Q: What does MACE-MPA-0 (machine-learned potential) give for YAl4N5 (C2/m, #12)?
A: The wavenumber of the lowest-lying optical phonon at the Brillouin zone centre (negative if imaginary) is 129.5 cm^-1.

Q: What does PBEsol give for SiO2 (P6522, #179) (uniaxial [0001] strain of +0.75%)?
A: The wavenumber of the lowest-lying optical phonon at the Brillouin zone centre (negative if imaginary) is -47.59 cm^-1, the mean clamped-ion dielectric constant is 2.006, the polarization-averaged long-wavelength refractive index is 1.416 and the birefringence (n_e − n_o) is 0.008.
As measured, unstrained SiO2 (amorphous) has an electronic permittivity of 2.25. As measured, unstrained SiO2 (quartz (amethyst), P3121) has a size of the birefringence of 0.009 (single crystal). As measured, unstrained SiO2 (quartz, P3121) has a refractive index of 1.547 (single crystal, at 589 nm).

Task: estimate the LDA result for PbFCl (F-43m, #216).
Answer: wavenumber of the lowest-lying optical phonon at the Brillouin zone centre (negative if imaginary) 56.01 cm^-1, mean clamped-ion dielectric constant 4.213, polarization-averaged long-wavelength refractive index 2.053 and birefringence (n_e − n_o) 0.000
Experimentally, PbFCl (P4/nmm) has a refractive index of 2.15 (single crystal, at 420 nm).

Task: estimate the PET-MAD-S 1.6 (machine-learned potential) result for ScH2F (P4/mmm).
Answer: wavenumber of the lowest-lying optical phonon at the Brillouin zone centre (negative if imaginary) -184.8 cm^-1

Q: What does r2SCAN give for Hg2SeTe (R3m, #160) (in the unit cell of Cd2SeTe)?
A: The wavenumber of the lowest-lying optical phonon at the Brillouin zone centre (negative if imaginary) is 15.64 cm^-1.

Task: estimate the PET-OMAD-S (machine-learned potential) result for In5Ga3P3Sb5 (Pm, #6).
Answer: wavenumber of the lowest-lying optical phonon at the Brillouin zone centre (negative if imaginary) 23.65 cm^-1

Task: estimate the PBE result for K2TaSbO6 (Fm-3m).
Answer: wavenumber of the lowest-lying optical phonon at the Brillouin zone centre (negative if imaginary) 144.3 cm^-1

Task: estimate the PET-MAD-S 1.6 (machine-learned potential) result for InHgAsS3 (Cc, #9).
Answer: wavenumber of the lowest-lying optical phonon at the Brillouin zone centre (negative if imaginary) 24.05 cm^-1

Task: estimate the MACE-MPA-0 (machine-learned potential) result for stannite Cu2HgSiTe4 (-1.2% (001) biaxial strain).
Answer: wavenumber of the lowest-lying optical phonon at the Brillouin zone centre (negative if imaginary) 38.75 cm^-1

Task: estimate the PET-MAD-S 1.6 (machine-learned potential) result for CsAsI4 (Cmmm, #65).
Answer: wavenumber of the lowest-lying optical phonon at the Brillouin zone centre (negative if imaginary) -71.85 cm^-1

Task: estimate the PET-MAD-S 1.6 (machine-learned potential) result for AlBP2 (P3m1) (on the lattice of GaBP2).
Answer: wavenumber of the lowest-lying optical phonon at the Brillouin zone centre (negative if imaginary) 136.5 cm^-1

Task: estimate the PET-OMat-S (machine-learned potential) result for CoIrGeSi (Pmm2).
Answer: wavenumber of the lowest-lying optical phonon at the Brillouin zone centre (negative if imaginary) 107.2 cm^-1

Task: estimate the PBE+D3(BJ) result for Al2AsN (P4/mmm, #123) (uniaxial [100] strain of -4.5%).
Answer: wavenumber of the lowest-lying optical phonon at the Brillouin zone centre (negative if imaginary) -330.7 cm^-1

Task: estimate the PET-OMAD-S (machine-learned potential) result for InBN2 (P3m1).
Answer: wavenumber of the lowest-lying optical phonon at the Brillouin zone centre (negative if imaginary) 190.8 cm^-1

Task: estimate the LDA result for TiTaW2Mo4 (P4/mmm).
Answer: wavenumber of the lowest-lying optical phonon at the Brillouin zone centre (negative if imaginary) 119.4 cm^-1

Task: estimate the PET-MAD-S 1.6+D3(BJ) (machine-learned potential) result for ZnSnO3 (R3m, #160) (-1.2% (0001) biaxial strain).
Answer: wavenumber of the lowest-lying optical phonon at the Brillouin zone centre (negative if imaginary) 127.5 cm^-1

Task: estimate the BLYP result for MnAl3 (Pm-3m, #221).
Answer: wavenumber of the lowest-lying optical phonon at the Brillouin zone centre (negative if imaginary) 158.3 cm^-1

Task: estimate the PET-OMat-S+D3(BJ) (machine-learned potential) result for ZrSSe (C2/m) (+1.5% uniaxial strain along [010], other dimensions held).
Answer: wavenumber of the lowest-lying optical phonon at the Brillouin zone centre (negative if imaginary) 67.11 cm^-1

Q: What does PBEsol give for AgScO2 (P63/mmc, #194)?
A: The wavenumber of the lowest-lying optical phonon at the Brillouin zone centre (negative if imaginary) is 42.36 cm^-1, the mean clamped-ion dielectric constant is 6.072, the polarization-averaged long-wavelength refractive index is 2.464 and the birefringence (n_e − n_o) is -0.127.

Task: estimate the PBEsol result for rutile HfO2 (P42/mnm) (-1% uniaxial strain along [100]).
Answer: wavenumber of the lowest-lying optical phonon at the Brillouin zone centre (negative if imaginary) 96.14 cm^-1, mean clamped-ion dielectric constant 4.727 and polarization-averaged long-wavelength refractive index 2.174
Experiment gives unstrained HfO2 (phase not stated) an electronic permittivity of 4 (refractive index squared) and a refractive index of 1.95 (infrared).

Q: What does PBEsol+D3 give for CaCd2As2 (P-3m1, #164) (-1.5% (0001) biaxial strain)?
A: The wavenumber of the lowest-lying optical phonon at the Brillouin zone centre (negative if imaginary) is 69.95 cm^-1.

Q: What does PBEsol give for ThB6 (Pm-3m, #221) (-1.6% (001) biaxial strain)?
A: The wavenumber of the lowest-lying optical phonon at the Brillouin zone centre (negative if imaginary) is 189.8 cm^-1.

Q: What does r²SCAN+rVV10 give for SnS (P63mc) (remark: doubtful: it relaxed to a cell whose proportions differ from the given one's by over 8%)?
A: The wavenumber of the lowest-lying optical phonon at the Brillouin zone centre (negative if imaginary) is 38.06 cm^-1.

Task: estimate the PBE result for SiGe7 (Amm2, #38) (uniaxial [010] strain of +1%).
Answer: wavenumber of the lowest-lying optical phonon at the Brillouin zone centre (negative if imaginary) 59.91 cm^-1